DFT results

| formula | space group | theory | electronic mean free path at T = 300 K [nm] |
|---|---|---|---|
| CsCl-type YAg | - | r2SCAN | 7.429 |
| La2NiSi3 | Pmm2 | PBEsol | 6.186 |